compound & space group & case & theory & lowest zone-centre optic mode frequency (negative when imaginary) [cm^-1] \\
\hline
HfSeTe & - & sheet, +0.75% biaxial strain in its plane & PBEsol & 88.80 \\
LaLi2In & Fm-3m & at 2 GPa & PET-OMat-S (machine-learned potential) & 102.8 \\